Computed values

## intermediate 2 of the F⁻-induced Si-Ge bond cleavage of Si(GeH3)(OH)2-GeH3, a cluster model of SiGe, in water, 6 further explicit waters, etchant at 1 mol/L, associative path; at this point: with the bond broken and a new group on the center
B3LYP-D4/C-PCM results
Si(central)–Ge(leaving) bond length: 4.238 Å
Si-F bond length (entering group): 1.627 Å
angle between the newly formed bond and the leaving-group bond: 147 degrees

## the second transition state in the aqueous cleavage of the Si-Ge bond of Si(OH)3-GeH3 (a cluster model of SiGe) by F⁻ with NH4⁺, 3 further explicit waters, etchant at 1 mol/L, its parts already together, associative path; at this point: Si-Ge breaks
B3LYP-D4/C-PCM results
Si(central)–Ge(leaving) bond length: 2.977 Å
unsigned wavenumber of the imaginary mode: 110 cm^-1

## first transition state in the aqueous oxidation of the Si-Ge bond of Si(OH)3-GeH3 (a cluster model of SiGe) by H2O2 with HF, 3 further explicit waters, etchant at 1 mol/L, its parts already together, multistep oxidation; at this point: Si-O forms and H transfer
B3LYP-D4/C-PCM results
Si(central)–Ge(leaving) bond length: 2.401 Å
unsigned wavenumber of the imaginary mode: 168 cm^-1
r(Si–O, forming): 2.083 Å
entering group–reaction centre–leaving group angle: 82 degrees

## intermediate 2 of the F⁻-induced Si-Ge bond cleavage of SiH2(GeH3)-GeH3, a cluster model of SiGe, in water, 6 further explicit waters, etchant at 1 mol/L, associative path; at this point: with the bond broken and a new group on the center
B3LYP-D4/C-PCM results
Si(central)–Ge(leaving) bond length: 4.360 Å
Si-F bond length (entering group): 1.665 Å
angle between the newly formed bond and the leaving-group bond: 82 degrees

## first-formed intermediate in the aqueous reaction of NH2O⁻ with the SiGe model cluster SiH(GeH3)(OH)-GeH3 that breaks the silicon–germanium bond, 3 further explicit waters, etchant at 1 mol/L, associative path; at this point: adduct
B3LYP-D4/C-PCM results
Si(central)–Ge(leaving) bond length: 2.410 Å